Calculated properties

Crystal	Symmetry	Functional	Volume per atom [Å³ per atom]
thallium copper bismuth chloride (TlCuBiCl6)	No. 5	DFT (PBEsol)	29.5